First-principles data

## a-Zn$_{20}$Sn$_{20}$O$_{60}$ (at.%), Co in an interstitial position
HSE06 results
remark: this method missed its lab check; a learned potential made the glass; only 3 of 6 sites gave a value
spread (1σ) across sites of the vertical defect level above E$_v$ for charge +1 to +2: 0.19 eV